{"formula": "isolated Ge adatom on siloxane-terminated α-quartz SiO₂(0001)", "xc": "transition-state theory on PBEsol with r2SCAN+rVV10's prefactor", "remark": "the same calculation in r2SCAN+rVV10 missed its lab check on barriers", "site-to-site jump frequency per path along the easiest direction at 25 °C [s⁻¹]": 1.4e+09, "site-to-site jump frequency per path along the easiest direction at 100 °C [s⁻¹]": 6.4e+09, "site-to-site jump frequency per path along the easiest direction at 250 °C [s⁻¹]": 3.6e+10, "site-to-site jump frequency per path along the easiest direction at 400 °C [s⁻¹]": 9.4e+10}
{"formula": "adsorbed Pt monomer on Au(111) stretched biaxially by 1.5%", "xc": "transition-state theory on r2SCAN+rVV10", "remark": "not checked against measurements", "site-to-site jump frequency per path along the easiest direction at 25 °C [s⁻¹]": 9.5e+08, "site-to-site jump frequency per path along the easiest direction at 100 °C [s⁻¹]": 4.6e+09, "site-to-site jump frequency per path along the easiest direction at 250 °C [s⁻¹]": 2.7e+10, "site-to-site jump frequency per path along the easiest direction at 400 °C [s⁻¹]": 7.4e+10}
{"formula": "single Ru adatom on Ru(0001) at an S coverage of 0.25 ML", "xc": "transition-state theory on r2SCAN+rVV10", "remark": "not checked against measurements; functionals disagree on its spin; the added element's arrangement is assumed; the prefactor is assumed, and may be tenfold off", "site-to-site jump frequency per path along the easiest direction at 25 °C [s⁻¹]": 130, "site-to-site jump frequency per path along the easiest direction at 100 °C [s⁻¹]": 23000, "site-to-site jump frequency per path along the easiest direction at 250 °C [s⁻¹]": 8.9e+06, "site-to-site jump frequency per path along the easiest direction at 400 °C [s⁻¹]": 2.6e+08}
{"formula": "a single Cr adatom on bare NiAl(110)", "xc": "transition-state theory on r2SCAN+rVV10", "remark": "this method missed its lab check on barriers", "site-to-site jump frequency per path along the easiest direction at 25 °C [s⁻¹]": 7.3e+07, "site-to-site jump frequency per path along the easiest direction at 100 °C [s⁻¹]": 6.3e+08, "site-to-site jump frequency per path along the easiest direction at 250 °C [s⁻¹]": 7.4e+09, "site-to-site jump frequency per path along the easiest direction at 400 °C [s⁻¹]": 2.9e+10}
{"formula": "one adsorbed Pd atom on the bare (110) surface of RuAl", "xc": "transition-state theory on r2SCAN+rVV10 with rev-vdW-DF2's prefactor", "remark": "this method missed its lab check on barriers; the program warned about an electronic state; the slab's magnetism may be an artefact", "site-to-site jump frequency per path along the easiest direction at 25 °C [s⁻¹]": 7100, "site-to-site jump frequency per path along the easiest direction at 100 °C [s⁻¹]": 360000, "site-to-site jump frequency per path along the easiest direction at 250 °C [s⁻¹]": 3.2e+07, "site-to-site jump frequency per path along the easiest direction at 400 °C [s⁻¹]": 3.9e+08}
{"formula": "H/Re(0001) (single adatom)", "xc": "transition-state theory on r2SCAN+rVV10", "remark": "this method missed its lab check on barriers", "site-to-site jump frequency per path along the easiest direction at 25 °C [s⁻¹]": 3.8e+09, "site-to-site jump frequency per path along the easiest direction at 100 °C [s⁻¹]": 2e+10, "site-to-site jump frequency per path along the easiest direction at 250 °C [s⁻¹]": 1.4e+11, "site-to-site jump frequency per path along the easiest direction at 400 °C [s⁻¹]": 4.2e+11}
{"formula": "Cl/Ag(100) (single adatom)", "xc": "transition-state theory on PBEsol with r2SCAN+rVV10's prefactor", "remark": "the same calculation in r2SCAN+rVV10 missed its lab check on barriers", "site-to-site jump frequency per path along the easiest direction at 25 °C [s⁻¹]": 4.5e+09, "site-to-site jump frequency per path along the easiest direction at 100 °C [s⁻¹]": 1.4e+10, "site-to-site jump frequency per path along the easiest direction at 250 °C [s⁻¹]": 4.9e+10}
{"formula": "adsorbed Ni monomer on ML 1T-ZrS₂", "xc": "transition-state theory on PBEsol with r2SCAN+rVV10's prefactor", "remark": "the same calculation in r2SCAN+rVV10 missed its lab check on barriers", "site-to-site jump frequency per path along the easiest direction at 25 °C [s⁻¹]": 3.9e-08, "site-to-site jump frequency per path along the easiest direction at 100 °C [s⁻¹]": 0.00042, "site-to-site jump frequency per path along the easiest direction at 250 °C [s⁻¹]": 16, "site-to-site jump frequency per path along the easiest direction at 400 °C [s⁻¹]": 5800}
{"formula": "Sn single adatom on wurtzite-structure ZnO (101̄0), no adsorbates", "xc": "transition-state theory on rev-vdW-DF2 with r2SCAN+rVV10's prefactor", "remark": "the same calculation in r2SCAN+rVV10 missed its lab check on barriers; the adatom is metastable, as it's lower once it enters or rearranges the surface; assumes that the spin changes freely along the path; the prefactor is assumed, and may be tenfold off", "site-to-site jump frequency per path along the easiest direction at 25 °C [s⁻¹]": 4.2e+09, "site-to-site jump frequency per path along the easiest direction at 100 °C [s⁻¹]": 2.1e+10, "site-to-site jump frequency per path along the easiest direction at 250 °C [s⁻¹]": 1.3e+11, "site-to-site jump frequency per path along the easiest direction at 400 °C [s⁻¹]": 3.6e+11}
{"formula": "single Pb adatom on one-layer WS₂", "xc": "transition-state theory on rev-vdW-DF2 with r2SCAN+rVV10's prefactor", "remark": "the same calculation in r2SCAN+rVV10 missed its lab check on barriers", "site-to-site jump frequency per path along the easiest direction at 25 °C [s⁻¹]": 7.9e+07, "site-to-site jump frequency per path along the easiest direction at 100 °C [s⁻¹]": 4.7e+08, "site-to-site jump frequency per path along the easiest direction at 250 °C [s⁻¹]": 3.5e+09, "site-to-site jump frequency per path along the easiest direction at 400 °C [s⁻¹]": 1.1e+10}
{"formula": "single Cr adatom on bare CoSi2(111), ending in a Si-Co-Si trilayer", "xc": "transition-state theory on RPBE with r2SCAN+rVV10's prefactor", "remark": "the same calculation in r2SCAN+rVV10 missed its lab check on barriers; functionals disagree on its spin", "site-to-site jump frequency per path along the easiest direction at 25 °C [s⁻¹]": 3.7e-07, "site-to-site jump frequency per path along the easiest direction at 100 °C [s⁻¹]": 0.0029, "site-to-site jump frequency per path along the easiest direction at 250 °C [s⁻¹]": 78, "site-to-site jump frequency per path along the easiest direction at 400 °C [s⁻¹]": 22000}
{"formula": "Sb/Fe(100) (single adatom)", "xc": "transition-state theory on r2SCAN+rVV10 with RPBE's prefactor", "remark": "this method missed its lab check on barriers", "site-to-site jump frequency per path along the easiest direction at 25 °C [s⁻¹]": 3.7e-09, "site-to-site jump frequency per path along the easiest direction at 100 °C [s⁻¹]": 6e-05, "site-to-site jump frequency per path along the easiest direction at 250 °C [s⁻¹]": 3.8, "site-to-site jump frequency per path along the easiest direction at 400 °C [s⁻¹]": 1800}
{"formula": "Hf/Zn(0001) (single adatom)", "xc": "transition-state theory on RPBE with r2SCAN+rVV10's prefactor", "remark": "the same calculation in r2SCAN+rVV10 missed its lab check on barriers", "site-to-site jump frequency per path along the easiest direction at 25 °C [s⁻¹]": 0.0052, "site-to-site jump frequency per path along the easiest direction at 100 °C [s⁻¹]": 5.0, "site-to-site jump frequency per path along the easiest direction at 250 °C [s⁻¹]": 13000, "site-to-site jump frequency per path along the easiest direction at 400 °C [s⁻¹]": 990000}
{"formula": "a single Ti adatom on Pd(111)", "xc": "transition-state theory on RPBE with PBEsol's prefactor", "remark": "the same calculation in r2SCAN+rVV10 missed its lab check on barriers; the program warned about an electronic state; the slab's magnetism may be an artefact; only a scale, as the barrier is under 3 kT", "site-to-site jump frequency per path along the easiest direction at 250 °C [s⁻¹]": 2.4e+11, "site-to-site jump frequency per path along the easiest direction at 400 °C [s⁻¹]": 4.4e+11}
{"formula": "single molybdenum adatom on Cu(111) whose surface layer is a quarter Cr", "xc": "transition-state theory on r2SCAN+rVV10 with PBEsol's prefactor", "remark": "not checked against measurements; functionals disagree on its spin; the added element's arrangement is assumed; only a scale, as the barrier is under 3 kT", "site-to-site jump frequency per path along the easiest direction at 400 °C [s⁻¹]": 1.7e+11}
{"formula": "a single Mn adatom on Ti(0001)", "xc": "transition-state theory on PBEsol", "remark": "the same calculation in r2SCAN+rVV10 missed its lab check on barriers; a lower route may have been missed; the program warned about an electronic state; functionals disagree on its spin", "site-to-site jump frequency per path along the easiest direction at 25 °C [s⁻¹]": 2.8e+10, "site-to-site jump frequency per path along the easiest direction at 100 °C [s⁻¹]": 8e+10, "site-to-site jump frequency per path along the easiest direction at 250 °C [s⁻¹]": 2.6e+11}
{"formula": "a single Cr adatom on Mg(0001)", "xc": "transition-state theory on RPBE with r2SCAN+rVV10's prefactor", "remark": "the same calculation in r2SCAN+rVV10 missed its lab check on barriers; only a scale, as the barrier is under 3 kT", "site-to-site jump frequency per path along the easiest direction at 25 °C [s⁻¹]": 1.5e+12, "site-to-site jump frequency per path along the easiest direction at 100 °C [s⁻¹]": 1.5e+12, "site-to-site jump frequency per path along the easiest direction at 250 °C [s⁻¹]": 1.5e+12, "site-to-site jump frequency per path along the easiest direction at 400 °C [s⁻¹]": 1.5e+12}
{"formula": "Ag/Nb(100) (single adatom)", "xc": "transition-state theory on PBEsol with r2SCAN+rVV10's prefactor", "remark": "the same calculation in r2SCAN+rVV10 missed its lab check on barriers", "site-to-site jump frequency per path along the easiest direction at 25 °C [s⁻¹]": 680, "site-to-site jump frequency per path along the easiest direction at 100 °C [s⁻¹]": 53000, "site-to-site jump frequency per path along the easiest direction at 250 °C [s⁻¹]": 7.6e+06, "site-to-site jump frequency per path along the easiest direction at 400 °C [s⁻¹]": 1.2e+08}
{"formula": "isolated Pd adatom on θ-TaN (0001) whose next N sites are all taken by NH", "xc": "transition-state theory on r2SCAN+rVV10 with rev-vdW-DF2's prefactor", "remark": "this method missed its lab check on barriers; the program warned about an electronic state; the slab's magnetism may be an artefact; an idealized termination; only a scale, as the barrier is under 3 kT", "site-to-site jump frequency per path along the easiest direction at 400 °C [s⁻¹]": 7.8e+10}
{"formula": "single silicon adatom on bare WC(0001) ending in W", "xc": "transition-state theory on rev-vdW-DF2 with r2SCAN+rVV10's prefactor", "remark": "the same calculation in r2SCAN+rVV10 missed its lab check on barriers", "site-to-site jump frequency per path along the easiest direction at 25 °C [s⁻¹]": 400000, "site-to-site jump frequency per path along the easiest direction at 100 °C [s⁻¹]": 1e+07, "site-to-site jump frequency per path along the easiest direction at 250 °C [s⁻¹]": 4.1e+08, "site-to-site jump frequency per path along the easiest direction at 400 °C [s⁻¹]": 3.2e+09}
{"formula": "one Pd atom adsorbed on Si(111) with each topmost Si atom capped by a single F", "xc": "transition-state theory on rev-vdW-DF2 with r2SCAN+rVV10's prefactor", "remark": "the same calculation in r2SCAN+rVV10 missed its lab check on barriers; the adatom is metastable, as it's lower once it enters or rearranges the surface; it lies within the top layers, so is no ordinary adatom; the saddle lies beneath the surface; an idealized termination", "site-to-site jump frequency per path along the easiest direction at 25 °C [s⁻¹]": 1.6e+09, "site-to-site jump frequency per path along the easiest direction at 100 °C [s⁻¹]": 7.1e+09, "site-to-site jump frequency per path along the easiest direction at 250 °C [s⁻¹]": 3.9e+10, "site-to-site jump frequency per path along the easiest direction at 400 °C [s⁻¹]": 1e+11}
{"formula": "Y/Rh(110) (single adatom)", "xc": "transition-state theory on r2SCAN+rVV10 with PBEsol's prefactor", "remark": "this method missed its lab check on barriers; the slab's magnetism may be an artefact; only a scale, as the barrier is under 3 kT", "site-to-site jump frequency per path along the easiest direction at 25 °C [s⁻¹]": 9.6e+10, "site-to-site jump frequency per path along the easiest direction at 100 °C [s⁻¹]": 1.6e+11, "site-to-site jump frequency per path along the easiest direction at 250 °C [s⁻¹]": 2.8e+11, "site-to-site jump frequency per path along the easiest direction at 400 °C [s⁻¹]": 3.8e+11}
{"formula": "Mn/Pt(111) (single adatom)", "xc": "transition-state theory on r2SCAN+rVV10", "remark": "this method missed its lab check on barriers; only a scale, as the barrier is under 3 kT", "site-to-site jump frequency per path along the easiest direction at 400 °C [s⁻¹]": 1.7e+11}
{"formula": "a single Pb adatom on monolayer MoTe2", "xc": "transition-state theory on rev-vdW-DF2", "remark": "the same calculation in r2SCAN+rVV10 missed its lab check on barriers; the prefactor is assumed, and may be tenfold off", "site-to-site jump frequency per path along the easiest direction at 25 °C [s⁻¹]": 1.9e+11}